DFT results

crystal	space group	functional	result
LiAgNiF<sub>4</sub>	Imma	HSE06	largest absolute integrated magnetization in any Ni atomic sphere 1.76 Bohr magnetons
Han purple (BaCuSi<sub>2</sub>O<sub>6</sub>)	I4/mmm	HSE06	largest absolute integrated magnetization in any Cu atomic sphere 0.74 Bohr magnetons
KVHSe2O7	P21/m	HSE06	largest absolute integrated magnetization in any V atomic sphere 0.72 Bohr magnetons
La<sub>3</sub>AgFe<sub>4</sub>O<sub>12</sub>	Pm	HSE06	largest absolute integrated magnetization in any Fe atomic sphere 3.80 Bohr magnetons; largest absolute integrated magnetization in any O atomic sphere 0.14 Bohr magnetons
MgMn<sub>2</sub>(PO<sub>4</sub>)<sub>2</sub>	P-1	HSE06	largest absolute integrated magnetization in any Mn atomic sphere 4.22 Bohr magnetons
Bi4CoFe3O8(AsO4)4	P-1	HSE06	largest absolute integrated magnetization in any Fe atomic sphere 4.02 Bohr magnetons; largest absolute integrated magnetization in any Co atomic sphere 2.13 Bohr magnetons; largest absolute integrated magnetization in any O atomic sphere 0.12 Bohr magnetons
Cs<sub>2</sub>NbI<sub>4</sub>F<sub>2</sub>	I4/mmm	HSE06	largest absolute integrated magnetization in any Nb atomic sphere 0.40 Bohr magnetons
BaCuHgF<sub>6</sub>	C2	HSE06	largest absolute integrated magnetization in any Cu atomic sphere 0.81 Bohr magnetons
SrV<sub>3</sub>O<sub>9</sub>	C222<sub>1</sub>	HSE06	largest absolute integrated magnetization in any O atomic sphere 0.40 Bohr magnetons
K<sub>2</sub>CuF<sub>4</sub>	Cmce	HSE06	largest absolute integrated magnetization in any Cu atomic sphere 0.82 Bohr magnetons
Ag<sub>2</sub>MgMn<sub>2</sub>O<sub>6</sub>	R-3	HSE06	largest absolute integrated magnetization in any Mn atomic sphere 2.69 Bohr magnetons
Ag3PtCl2F6	C2/m	HSE06	largest absolute integrated magnetization in any Ag atomic sphere 0.26 Bohr magnetons; largest absolute integrated magnetization in any Cl atomic sphere 0.12 Bohr magnetons
Ba<sub>3</sub>ScZr<sub>2</sub>O<sub>9</sub>	P-3m1	HSE06	largest absolute integrated magnetization in any O atomic sphere 0.15 Bohr magnetons
SrIrO3	P-1	HSE06	largest absolute integrated magnetization in any Ir atomic sphere 0.75 Bohr magnetons; largest absolute integrated magnetization in any O atomic sphere 0.17 Bohr magnetons
Ba<sub>4</sub>ScU<sub>3</sub>O<sub>12</sub>	C2/m	HSE06	largest absolute integrated magnetization in any U atomic sphere 1.64 Bohr magnetons
AgPt(SO<sub>4</sub>)<sub>2</sub>	C2/m	HSE06	largest absolute integrated magnetization in any Pt atomic sphere 0.57 Bohr magnetons
Sr<sub>2</sub>FePtO<sub>6</sub>	P2<sub>1</sub>/c	HSE06	largest absolute integrated magnetization in any Fe atomic sphere 3.98 Bohr magnetons; largest absolute integrated magnetization in any Pt atomic sphere 0.45 Bohr magnetons; largest absolute integrated magnetization in any O atomic sphere 0.21 Bohr magnetons
C<sub>24</sub>H<sub>16</sub>Cl<sub>2</sub>CuN<sub>2</sub>O<sub>4</sub>	P-1	HSE06	largest absolute integrated magnetization in any Cu atomic sphere 0.72 Bohr magnetons
CoAlW<sub>2</sub>O<sub>8</sub>	P-1	HSE06	largest absolute integrated magnetization in any Co atomic sphere 2.54 Bohr magnetons; largest absolute integrated magnetization in any W atomic sphere 0.36 Bohr magnetons
Mn<sub>2</sub>VF<sub>6</sub>	P4<sub>2</sub>/mnm	HSE06	largest absolute integrated magnetization in any Mn atomic sphere 4.27 Bohr magnetons; largest absolute integrated magnetization in any V atomic sphere 2.29 Bohr magnetons
Ti3Se4	P63/m	HSE06	largest absolute integrated magnetization in any Ti atomic sphere 1.06 Bohr magnetons
MgMnSnF6	P312	HSE06	largest absolute integrated magnetization in any Mn atomic sphere 4.27 Bohr magnetons
MnSn2O2Br2	C2/m	HSE06	largest absolute integrated magnetization in any Mn atomic sphere 4.16 Bohr magnetons
PbNiSi<sub>2</sub>O<sub>6</sub>	C2/c	HSE06	largest absolute integrated magnetization in any Ni atomic sphere 1.75 Bohr magnetons